Computed values

Hg2GaCl (P21/m)
functional: r2SCAN+rVV10
interband imaginary permittivity ε″ at 3 eV: 14
interband imaginary permittivity ε″ at 5 eV: 4.6

Ca2Pd4Bi3 (Cmce, orthorhombic)
functional: DFT-r2SCAN
interband imaginary permittivity ε″ at 0.5 eV: 71
interband imaginary permittivity ε″ at 0.75 eV: 46
interband imaginary permittivity ε″ at 1 eV: 38
interband imaginary permittivity ε″ at 1.25 eV: 25
interband imaginary permittivity ε″ at 1.5 eV: 19
interband imaginary permittivity ε″ at 2 eV: 13

FeAl2 (Cmcm)
functional: DFT-r2SCAN
interband imaginary permittivity ε″ at 3 eV: 17
interband imaginary permittivity ε″ at 5 eV: 17

ErCo6Ge6 (P6/mmm, hexagonal)
functional: DFT-r2SCAN
interband imaginary permittivity ε″ at 0.5 eV: 69
interband imaginary permittivity ε″ at 0.75 eV: 54
interband imaginary permittivity ε″ at 1 eV: 39
interband imaginary permittivity ε″ at 1.25 eV: 29
interband imaginary permittivity ε″ at 1.5 eV: 24
interband imaginary permittivity ε″ at 2 eV: 16

Mg2PdGa3 (Pmm2, orthorhombic)
functional: DFT-r2SCAN
interband imaginary permittivity ε″ at 3 eV: 13
interband imaginary permittivity ε″ at 5 eV: 4.9

DyMgSn (I4/mmm, tetragonal)
functional: DFT-r2SCAN
interband imaginary permittivity ε″ at 0.5 eV: 30
interband imaginary permittivity ε″ at 0.75 eV: 26
interband imaginary permittivity ε″ at 1 eV: 23
interband imaginary permittivity ε″ at 1.25 eV: 19
interband imaginary permittivity ε″ at 1.5 eV: 17
interband imaginary permittivity ε″ at 2 eV: 16

Sr2Ca3Rh2 (C2/m)
functional: DFT-r2SCAN
interband imaginary permittivity ε″ at 0.5 eV: 43
interband imaginary permittivity ε″ at 0.75 eV: 28
interband imaginary permittivity ε″ at 1 eV: 23
interband imaginary permittivity ε″ at 1.25 eV: 19
interband imaginary permittivity ε″ at 1.5 eV: 17
interband imaginary permittivity ε″ at 2 eV: 14

CuAg8Ga2 (C2/m, monoclinic)
functional: DFT-r2SCAN
interband imaginary permittivity ε″ at 3 eV: 5.9
interband imaginary permittivity ε″ at 5 eV: 3.7